Calculated properties

amorphous InGaZnO4 of low density (5.24 g/cm³), O atom (bonded to 2 In and 2 Zn at 2.00 to 2.18 Å), defect-free, quenched sample 8 by r²SCAN (remark: such values missed their lab check; a learned potential made the glass) → oxygen-17 quadrupolar coupling C_Q -2.52 MHz, asymmetry parameter η of the electric field gradient tensor 0.46